Simulation summary

ωB97M-V/SMD//B3LYP-D4 gives the first intermediate in the aqueous cleavage of the Ge-N bond of GeF3-NH2 (a cluster model of the oxidised surface of a nitride of Ge) by HF with H3O⁺ (3 further explicit waters, etchant at 1 mol/L, its parts already together, associative path; at this point: adduct) a Ge-N Wiberg bond order (bond to the leaving group) of 0.79, an intrinsic atomic orbital charge on the central Ge of 1.88 e and an intrinsic atomic orbital charge on the leaving N of -0.92 e.